Computed values

When the aqueous oxidation of the Si-Si bond of Si(OH)-Si at a corner of a ten-atom cage cut from silicon and capped with H, as on a (111) face (a cluster model of silicon) by H2O2 (microsolvated by 3 additional H2O, c(etchant) = 1 mol/L, oxidation in multiple steps) is calculated with ωB97M-V/C-PCM//B3LYP-D4 (remark: this method missed its lab check; in ωB97M-V/SMD it lies below a neighboring minimum, so is no barrier from that side), the Gibbs energy of activation for TS1 measured from the separated reactants (Si-O formation and H transfer, 25 °C) is 83.8 kJ mol⁻¹. When an O atom (neighbours Zn at 1.87 Å (which has 4 O), In at 2.03 Å (5 O), In at 2.14 Å (6 O); 2.9 Å from the defect) at an O vacancy (charge +2; the missing O was bonded to 2 In and 1 Ga; nearest metals In at 2.2 Å, Ga at 2.5 Å, Zn at 3.2 Å, Zn at 3.3 Å and In at 3.3 Å) in amorphous multicomponent oxide with In, Ga and Zn cations in a mole ratio of 5:1:6 (1 eV broadening, energies calibrated against the measured ZnO peak) is calculated with LAK with a full core hole on r2SCAN geometries (remark: such values missed their lab check; a learned potential made the glass; includes a lasting rearrangement of the glass), the leading-edge position of the O K-edge XAS at σ_abs = 0.25 Mb is 531.22 eV, the centroid energy of the O K-edge absorption spectrum between 528 and 548 eV is 538.56 eV, the X-ray absorption peak energy Ep (O K edge, 1st of 4 peaks) is 533.5 eV, the O K-edge NEXAFS peak energy (2nd peak out of 4) is 540.5 eV, the energy of the 3rd of 4 absorption maxima at the oxygen K edge is 544.1 eV and the E_peak (O K-edge XAS, peak 4 of 4) is 546.3 eV. We ran HSE06 on r2SCAN geometries on an O atom (bonded to 3 In and 1 Zn; 2.77 Å from the defect) (the 2nd highest in coupling of 3 such) at interstitial H (charge -1; as H on metal; nearest metals In at 2.0 Å, In at 2.0 Å, Zn at 2.4 Å, Zn at 2.8 Å and In at 3.6 Å) in amorphous multicomponent oxide with In, Ga and Zn cations in a mole ratio of 5:1:3 (remark: such values missed their lab check; a learned potential made the glass; usually not the lowest form at this charge) and found that its ¹⁷O quadrupolar coupling constant C_Q is 2.61 MHz. We ran r2SCAN ΔSCF on r2SCAN+rVV10 geometries on a C atom (bonded to 2 O and C) of intact adsorbed acetic acid on bare amorphous InGaZnO4 (coverage 0.86 per nm²) (remark: not checked against measurements; one small patch, and a learned potential made the glass; at best metastable, as a reacted form is lower) and found that its C 1s BE shift due to initial-state effects (ref. C bound to 2 O and C in AcOH vapour) is 1.26 eV. We ran RPBE//rev-vdW-DF2 on CCHC(O)CHCCHC* dissociation into CCHCCHCO* and CHC* on Ru(0001) (remark: not checked against measurements) and found that its ΔE of reaction with adsorbates at infinite separation is 0.10 eV. When one Ir adatom on freestanding perfect 1H-MoS2 monolayer with the in-plane lattice expanded by 2% biaxially is calculated with RPBE on r2SCAN+rVV10 geometries (remark: the same calculation in r2SCAN+rVV10 missed its lab check), the Eb at the lowest-energy site, relative to the free atom (positive = bound) is 2.56 eV and the energy of the transition state for crossing the sheet, with the free atom as zero is -0.21 eV. When the reaction Al(C2H5)(Cp)* → Al(Cp)* + C2H5* on Al/Sc-terminated Al3Sc(111) is calculated with RPBE//rev-vdW-DF2 (remark: this method puts whole depositions too far uphill), the ΔE of reaction with adsorbates at infinite separation is -0.33 eV. When the dissociation of adsorbed CH3N into adsorbed CH2N and H on Ir(111) is calculated with rev-vdW-DF2, the C-H bond length in the transition state (breaking bond) is 1.46 Å, the magnitude of the TS imaginary frequency with the slab atoms held fixed is 660 1/cm, the net charge on the adsorbate at the saddle point (Bader partitioning) is -0.40 e and the E_ZPE(TS) − E_ZPE(IS) is -0.14 eV. We ran PBEsol on an O vacancy in a stack of monoclinic HfO2(010) between TiN(001) electrodes (2.2 Å from the electrode's outer plane at interface 2, at a site bonded to 4 Hf + 1 Ti, 9.4×10¹³ per cm²) (remark: one site in one model; not checked against measurements) and found that its ΔEf at the gate-electrode Fermi level, O2 molecules as reference is 5.73 eV, its energy of O uptake by the electrode from this site onto an interior N site, the N relocating towards or into the interface (negative when downhill) is 5.68 eV, its E_scav(O), this site → pre-existing V_N in the electrode (negative = exothermic) is 1.48 eV and its relocation energy of oxygen from this site to the nearest interface (negative if favorable) is 0.04 eV. We ran HSE06 on r2SCAN geometries on Si3Ge:B (P-4m2, [B] = 7.5×10²⁰ cm⁻³, 2.08% of Si sites) (ordered alloy, periodic array of neutral dopants, site beside 4 Si, at the undoped r2SCAN lattice, site symmetry -42m, no spin-orbit coupling) (remark: this method missed its lab check; another form is close in energy, and other methods may prefer it) and found that its calculated Eg(charged) − Eg(neutral) for the undoped host with as many holes in jellium is -0.022 eV, its optical effective mass for the same hole doping modelled by a uniform neutralising background instead of dopants is 0.343 m0 and its unscreened plasma energy Ep of the host crystal with the same hole density compensated by jellium instead of dopant ions is 1.74 eV. When the C_Si-Al_Si associate in c-Si (most favourable atomic arrangement for each defect charge) is calculated with HSE06, the V_rel (q = -1, EF = VBM) is -20.7 Å3, the relaxation volume in charge state -1 with the Fermi level at the conduction band minimum is -17.8 Å3, the rate of change of the formation energy with equibiaxial tensile strain in (001), charge -1, Fermi level at the top of the valence band is 159 meV/%, the minimum ∂E_form/∂ε over orientations, uniaxial tension along [110] with lateral relaxation, charge state -1, Fermi level at Ev is 70 meV/% and the maximum strain derivative of the defect formation energy over orientations, uniaxial tension along [110], charge state -1, Fermi level at the VBM is 78 meV/%. When the reaction 5 MoCl4(g) + 16 SiHCl3(g) → Mo5Si3(s) + 13 SiCl4(g) + 16 HCl(g) is calculated with rev-vdW-DF2 (remark: this method missed its lab check, putting depositions too far uphill), the ΔE_rxn (electronic) is -3.65 eV, the Gibbs free energy of reaction at 200 °C and 1 bar partial pressure of each gas is -6.83 eV, the Gibbs free energy of reaction at 300 °C and 1 bar partial pressure of each gas is -7.45 eV and the Gibbs free energy of reaction at 400 °C and 1 bar partial pressure of each gas is -8.07 eV. We ran r2SCAN+rVV10 on a Pca2_1 Hf0.5Zr0.5O2 (011) slab in vacuum (8 cation layers) (polarization along the c axis, alternating Hf/Zr layers, coverage of 1 HCl per 37 Å² on each surface) (remark: not checked against measurements; it may have no barrier to the lower form; only metastable) and found that its effective co-ordination number of cation layer 1, counting inwards from the face with positive bound polarisation charge is 5.7, its effective co-ordination number of cation layer 2, counting inwards from the face with positive bound polarisation charge is 6.8, its effective co-ordination number of cation layer 3, counting inwards from the face with positive bound polarisation charge is 6.4, its effective co-ordination number of cation layer 4, counting inwards from the face with positive bound polarisation charge is 6.4, its effective co-ordination number of cation layer 5, counting inwards from the face with positive bound polarisation charge is 6.3 and its effective co-ordination number of cation layer 6, counting inwards from the face with positive bound polarisation charge is 6.6. We ran r2SCAN with spin–orbit coupling + Boltzmann transport with a constant mean free path on Pd5B2 (space group C2/c) (r2SCAN-optimized geometry with lattice parameters b < c < a) (remark: the same calculation in r2SCAN missed its lab check) and found that its apparent charge-carrier density from the modulus of the mean Hall constant at 295 K is 6.03 ×10²² cm⁻³ and its Hall mobility at 295 K divided by the mean free path in nm is 0.669 cm2/V·s. When the dissociation of adsorbed CH3C(CH)O into adsorbed CH3C(C)O and H on Mo(110) is calculated with optB88-vdW//rev-vdW-DF2 (remark: not checked against measurements), the ΔE of reaction with adsorbates at infinite separation is -0.32 eV. When Pt adatom on a free-standing 1T-PtSe2 monolayer containing a single top-layer Se vacancy is calculated with rev-vdW-DF2 on r2SCAN+rVV10 geometries (remark: the same calculation in r2SCAN+rVV10 missed its lab check), the Eb at the lowest-energy site, relative to the free atom (positive = bound) is 5.79 eV, the energy of the transition state for crossing the sheet, with the free atom as zero is -2.95 eV, the relative energy of the deepest site (zero: adatom on pristine sheet) is -2.28 eV and the ΔETS for passing through the sheet (ref. adatom on pristine sheet) is 0.56 eV. We ran r²SCAN on an O atom (bonded to 1 In, 1 Ga and 2 Zn; 2.67 Å from the defect) at interstitial H (charge +1; as a hydroxyl; nearest metals Zn at 2.3 Å, Zn at 2.4 Å, Zn at 2.4 Å, In at 2.5 Å and Zn at 2.6 Å) in amorphous multicomponent oxide with In, Ga and Zn cations in a mole ratio of 1:1:4 (remark: not checked against measurements; a learned potential made the glass; includes a lasting rearrangement of the glass; without the cell's charged background, about 0.2 eV higher per unit of positive charge; with the core hole its sign may differ) and found that its O 1s BE shift (initial state only) vs. mean O BE of the defect-free film is 0.28 eV and its initial-state O 1s core-level shift (CLS) from the same atom's binding energy in the pristine structure is 0.18 eV. We ran transition-state theory on optB88-vdW//r2SCAN+rVV10 on the reaction Mo(NtBu)2(NMe2)2 → Mo(NtBu)2(NMe2)* + NMe2* (Mo(NtBu)2(NMe2)2 = bis(tert-butylimido)bis(dimethylamido)molybdenum) at a full inhibitor layer of 3-hexyne (bound by hexyne → C6H9* + ½ H2; 2.8 per nm²), less one molecule per cell, on TiN (100), bare (A = 1.78 nm², P = 10 Pa) (remark: not checked against measurements; a product has no bond to the surface, and might desorb; from a constrained structure, not a true saddle; with estimated vibrations) and found that its log kb (base 10, backward reaction, s⁻¹) at 250 °C is 4.2. We ran rev-vdW-DF2 on AlF2I(ads) → AlF2(ads) + I(ads) on Al-terminated Al3Ta(110) (remark: this method missed its lab check) and found that its activation energy from the adsorbed reactant is 0.56 eV and its transition-state energy relative to the gas-phase reactant is -1.96 eV. When the etch reaction LaF3(s) + TMEDA(g) → LaF3(TMEDA)(g) (TMEDA = tetramethylethylenediamine) of LaF3 (bulk) (space group P-3c1) is calculated with rev-vdW-DF2//r2SCAN+rVV10 (remark: only r2SCAN+rVV10 has a lab check's verdict), the net reaction energy per atom removed is 2.26 eV. We ran transition-state theory on rev-vdW-DF2//r2SCAN+rVV10 on the reaction [C2F3O2]* + HfCl4 → Cl* + [C2F3O2]HfCl3* at a full inhibitor layer of CF3COOH (bound by CF3COOH → C2O2F3* + ½ H2; 6.1 per nm²) on bare Cu(111) (1.48 nm² cell, gas at 10 Pa) (remark: not checked against measurements; a chelated product may be lower; from a constrained structure, not a true saddle; the top may be a constrained point on the way into the layer; with estimated vibrations) and found that its log₁₀ of the net reaction rate per surface site (s⁻¹) at 150 °C, side reactions ignored is -19.6, its log₁₀ of the net reaction rate per surface site (s⁻¹) at 250 °C, side reactions ignored is -15.8 and its log₁₀ of the net reaction rate per surface site (s⁻¹) at 350 °C, side reactions ignored is -13.2. When the reaction [C4H9S]* + Hf(NMe2)4 → NMe2* + [C4H9S]Hf(NMe2)3 (Hf(NMe2)4 = tetrakis(dimethylamido)hafnium) at a full inhibitor layer of butanethiol (bound by BuSH → C4H9S* + H*; 0.7 per nm²) on amorphous SiO2 dried to 1.4 free OH per nm², with strained Si atoms exposed (A = 1.45 nm², P = 10 Pa) is calculated with transition-state theory on rev-vdW-DF2//r2SCAN+rVV10 (remark: not checked against measurements; an unconfirmed saddle; one patch of a glass that a learned potential made; the separated products may be too high; the slab has a lower form; with estimated vibrations), the log₁₀ of the net reaction rate per surface site (s⁻¹) at 150 °C, side reactions ignored is -5.6, the log₁₀ of the net reaction rate per surface site (s⁻¹) at 250 °C, side reactions ignored is -5.8 and the log₁₀ of the net reaction rate per surface site (s⁻¹) at 350 °C, side reactions ignored is -6.1. When an F atom (bonded to C, and to Hf of the surface) of intact adsorbed CHF3 on hydroxylated m-HfO2(-111) with terminal and bridging OH coverages of 2.3 and 2.3 nm⁻² (at a coverage of 0.76/nm²) is calculated with PBEsol ΔSCF on r2SCAN+rVV10 geometries (remark: its lab check passed, but had no case like this), the F 1s core-electron binding energy (CEBE) from the adsorbate-free substrate's vacuum level on a scale anchored to one measured line is 693.26 eV. We ran r²SCAN on an extra Ru atom in amorphous Ta4N5 (relaxed from the largest voids, mean over sites) (remark: not checked against measurements; a learned potential made the glass; the glass settled further at some sites) and found that its heat of solution relative to bulk Ru is 0.92 eV. When an O atom (bonded to 3 Ga; 3.64 Å from the defect) at interstitial H (charge +1; as a hydroxyl; nearest metals Ga at 2.3 Å, Ga at 2.4 Å, Ga at 2.5 Å, In at 3.1 Å and In at 3.2 Å) in amorphous indium-gallium oxide (1:5 In:Ga) is calculated with LAK on r2SCAN geometries (remark: such values missed their lab check; a learned potential made the glass), the ¹⁷O quadrupolar coupling constant C_Q is 5.38 MHz. When the gas-phase dissociation ScH(vinyl)2⁻ (rearranged) → ScH(vinyl)⁻ + C2H3 is calculated with ωB97M-V//ωB97X-D3(BJ) (remark: not checked against measurements; spin-contaminated), the E_diss at 0 K is 3.46 eV. When gaseous MoCpCl⁻ (doublet, anion of: chloro(cyclopentadienyl)molybdenum) is calculated with ωB97X-D3(BJ), the zero point energy (ZPE) is 2.269 eV. When the gas-phase dissociation GaH3(py)⁺ → GaH2(py)⁺ + H (py: pyridine) is calculated with ωB97M-V//ωB97X-D3(BJ) (remark: not checked against measurements), the E_diss at 0 K is 0.07 eV. When the reaction Ga-O + H2O → Ga-OH + H-O of one molecule with one Ga-O bond in Ga2O3 glass (for cleavage of one 1.89 Å bond selected for a low transition-state energy, where the attacked Ga has 5 O neighbors and the departing O has 3 Ga neighbors, with angles of 103° and 118° to the bond at that O) is calculated with rev-vdW-DF2 on r2SCAN+rVV10 geometries (remark: barely checked against measurements; a learned potential made the glass; other bonds change too; probably about 0.2 eV too low, to judge by coupled cluster on molecules; the search is unsure in glasses with a metal; next to no barrier is left with zero-point energy), the activation energy relative to the molecule's lowest-energy state next to the bond is -0.01 eV. We ran PBE0-D3(BJ)/SMD//B3LYP-D4 on the aqueous reaction H2O2 + Si(OH)(OSiH3)3 → Si(OH)(OOH)(OSiH3)2 + SiH3(OH) (undissociated molecules at 1 mol/L in pure water, no explicit solvent) (remark: checked against only a few measurements) and found that its ΔG at 25 °C is 32.4 kJ mol⁻¹. When a Ga atom (neighbours O at 1.83, 1.85, 1.97 and 2.23 Å; H at 1.56 Å; nearest metal Zn at 3.02 Å; 1.56 Å from the defect) at an O vacancy holding two H (charge 0; as two H on metals; the missing O was bonded to 2 Ga and 1 Zn; nearest metals Ga at 1.9 Å, Ga at 2.0 Å, Zn at 2.2 Å, Ga at 3.1 Å and Ga at 3.2 Å) in amorphous multicomponent oxide with In, Ga and Zn cations in a mole ratio of 1:3:2 is calculated with LAK on r2SCAN geometries (remark: such values missed their lab check; a learned potential made the glass), the C_Q(⁷¹Ga) is 26.5 MHz and the electric-field-gradient (EFG) asymmetry η is 0.78. We ran harmonic transition-state theory on rev-vdW-DF2 on the reaction cyclo[CH2CH2CH2CHCH]* → cyclo[CH2CH2CHCHCH]* + H* on Ru/Si-terminated CsCl-type RuSi(110) (remark: this method missed its lab check on barriers) and found that its log10 k_fwd (s⁻¹) at 200 °C is 3.9, its log10 k_fwd (s⁻¹) at 300 °C is 5.5, its log10 k_fwd (s⁻¹) at 400 °C is 6.7, its base-10 logarithm of the per-site reverse rate constant in s⁻¹ at 300 °C and unit coverages is 7.8 and its log₁₀ of the surface reaction probability per collision from the gas phase at 300 °C is -3.3.